A Zn atom (neighbours O at 2.01, 2.09 and 2.13 Å; H at 1.76 and 1.85 Å; nearest metal Zn at 2.88 Å; 1.74 Å from the defect) at an O vacancy holding two H (charge 0; as two H on metals; the missing O was bonded to 4 In and 1 Zn; nearest metals Zn at 1.7 Å, In at 2.4 Å, In at 2.6 Å, In at 2.7 Å and In at 2.7 Å) in amorphous InZnO_x (In/Zn = 5/1) was studied in DFT (r2SCAN) (remark: not checked against measurements; a learned potential made the glass; with the core hole its sign may differ), where its initial-state chemical shift of the Zn 1s binding energy from its mean in the defect-free film equals 0.78 eV and its initial-state chemical shift of the Zn 1s XPS binding energy from the same atom's defect-free value equals 0.84 eV.

Within DFT (r2SCAN), a Zn atom (bonded to 4 O; 3.17 Å from the defect) at an O vacancy holding one H (charge +1; as H on metal; the missing O was bonded to 3 In; nearest metals In at 1.9 Å, In at 2.1 Å, In at 2.1 Å, Zn at 3.2 Å and Zn at 3.4 Å) in low-density amorphous InGaZnO4 (4.75 g/cm³) (remark: not checked against measurements; a learned potential made the glass; without the cell's charged background, about 0.2 eV higher per unit of positive charge; with the core hole its sign may differ) is found to have an initial-state chemical shift of the Zn 1s binding energy from its mean in the defect-free film of 0.22 eV and an initial-state chemical shift of the Zn 1s XPS binding energy from the same atom's defect-free value of 0.07 eV.

A Zn atom (bonded to 4 O; 3.93 Å from the defect) at an O vacancy holding two H (charge +2; as one H on metal and a hydroxyl; the missing O was bonded to 4 Zn; nearest metals Zn at 2.1 Å, Zn at 2.2 Å, Zn at 2.3 Å, Zn at 2.8 Å and Zn at 3.7 Å) in amorphous GaZnO_x (Ga/Zn = 1/5) was studied in DFT (r2SCAN) (remark: not checked against measurements; a learned potential made the glass; without the cell's charged background, about 0.2 eV higher per unit of positive charge; with the core hole its sign may differ), where its initial-state chemical shift of the Zn 1s binding energy from its mean in the defect-free film equals 0.29 eV and its initial-state chemical shift of the Zn 1s XPS binding energy from the same atom's defect-free value equals 0.05 eV.

Within DFT (r2SCAN), a Zn atom (bonded to 5 O; 3.29 Å from the defect) at interstitial H (charge -1; as H on metal; nearest metals In at 1.9 Å, In at 1.9 Å, In at 2.9 Å, Zn at 3.3 Å and Ga at 3.4 Å) in In-Ga-Zn oxide (amorphous, 2:1:1 metal atomic ratio) (remark: not checked against measurements; a learned potential made the glass; usually not the lowest form at this charge; without the cell's charged background, about 0.2 eV higher per unit of positive charge; with the core hole its sign may differ) is found to have an initial-state chemical shift of the Zn 1s binding energy from its mean in the defect-free film of -0.47 eV and an initial-state chemical shift of the Zn 1s XPS binding energy from the same atom's defect-free value of -0.18 eV.

A Zn atom (bonded to 4 O; 3.93 Å from the defect) at interstitial H (charge -1; as H on metal; nearest metals Ga at 1.6 Å, Zn at 2.6 Å, Zn at 2.9 Å, Zn at 3.0 Å and Zn at 3.0 Å) in In-Ga-Zn oxide (amorphous, 1:1:4 metal atomic ratio) was studied in DFT (r2SCAN) (remark: not checked against measurements; a learned potential made the glass; usually not the lowest form at this charge; without the cell's charged background, about 0.2 eV higher per unit of positive charge; with the core hole its sign may differ), where its initial-state chemical shift of the Zn 1s binding energy from its mean in the defect-free film equals -0.30 eV and its initial-state chemical shift of the Zn 1s XPS binding energy from the same atom's defect-free value equals -0.03 eV.

A Zn atom (bonded to 4 O; to 5 O without the defect; 2.33 Å from the defect) at an O vacancy holding one H (charge -1; as H on metal; the missing O was bonded to 1 In, 1 Ga and 2 Zn; nearest metals Zn at 1.6 Å, In at 2.0 Å, In at 2.2 Å, Zn at 2.3 Å and Ga at 3.0 Å) in In-Ga-Zn oxide (amorphous, 4:2:3 metal atomic ratio) was studied in DFT (r2SCAN) (remark: not checked against measurements; a learned potential made the glass; it may ionize in a larger cell; metals trap two of the electrons, and in HSE06 such forms are almost never as stable as charge +1; without the cell's charged background, about 0.2 eV higher per unit of positive charge; with the core hole its sign may differ), where its initial-state chemical shift of the Zn 1s binding energy from its mean in the defect-free film equals 0.49 eV and its initial-state chemical shift of the Zn 1s XPS binding energy from the same atom's defect-free value equals 0.40 eV.

Within DFT (r2SCAN), a Zn atom (bonded to 4 O; 1.74 Å from the defect) at an O vacancy (charge +2; the missing O was bonded to 1 In and 3 Zn; nearest metals Zn at 1.7 Å, In at 2.0 Å, Zn at 2.6 Å, Zn at 3.1 Å and Zn at 3.2 Å) in amorphous InZnO_x (In/Zn = 1/3) (remark: not checked against measurements; a learned potential made the glass; without the cell's charged background, about 0.2 eV higher per unit of positive charge; with the core hole its sign may differ) is found to have an initial-state chemical shift of the Zn 1s binding energy from its mean in the defect-free film of 0.06 eV and an initial-state chemical shift of the Zn 1s XPS binding energy from the same atom's defect-free value of -0.22 eV.

Within DFT (r2SCAN), a Zn atom (bonded to 4 O; to 5 O without the defect; 2.93 Å from the defect) at an O vacancy (charge 0; the missing O was bonded to 1 In and 3 Zn; nearest metals In at 1.5 Å, Zn at 1.5 Å, Zn at 2.4 Å, Zn at 2.9 Å and In at 3.5 Å) in In-Ga-Zn oxide (amorphous, 5:1:6 metal atomic ratio) (remark: not checked against measurements; a learned potential made the glass; it may ionize in a larger cell; with the core hole its sign may differ) is found to have an initial-state chemical shift of the Zn 1s binding energy from its mean in the defect-free film of 0.39 eV and an initial-state chemical shift of the Zn 1s XPS binding energy from the same atom's defect-free value of 0.69 eV.